First-principles data

edgarbaileyite (Hg6Si2O7), uniaxially strained by -0.8% along [100] | HSE06@PBE | theoretical bandgap energy: 2.1 eV
CuSe in Cmcm, ε = +2.25% along [001], all other strain components zero | PBE+D3(BJ) | theoretical bandgap energy: 0.0 eV